Simulation summary

Task: estimate the DFT (PBEsol) result for CoNi2Si6 (Immm).
Answer: average volume per atom 12.7 Å³ per atom

Q: What does PW91 give for monoclinic MoHfO<sub>5</sub> (Pm) (+1.5% biaxial strain in the (001) plane, other dimensions held)?
A: The calculated energy gap is 0.37 eV.

Q: What does DFT (PBEsol) give for Al3As2Sb (Imm2) (-1% biaxial strain in the (001) plane)?
A: The average volume per atom is 24.7 Å³ per atom.

Task: estimate the DFT (PBE) result for trigonal MoHfSeTe<sub>3</sub> (P3m1) (+2% biaxial strain in the (0001) plane).
Answer: electronic DOS in a window of about ±0.2 eV centered on the Fermi energy 0.227 states/eV per atom

Q: What does DFT (PBEsol) give for calcite-type InBO<sub>3</sub> (-0.5% biaxial strain in the (0001) plane)?
A: The out-of-plane strain normal to (0001) is 0.622 %.

Q: What does HSEsol give for orthorhombic SnTiPb<sub>2</sub>O<sub>6</sub> (Pmm2) (at 4 GPa)?
A: The calculated energy gap is 3.55 eV.

Task: estimate the SevenNet-l3i5 (machine-learned potential) result for Hf2GeSiO8 (Pmmm) (remark: without LO-TO splitting).
Answer: highest Γ-point phonon frequency 798 cm-1

Task: estimate the optB88-vdW result for an ultrathin sheet of Sn<sub>2</sub>ZrHfSe<sub>8</sub> (+2.4% uniaxial strain along a shortest lattice vector).
Answer: calculated energy gap 0.00 eV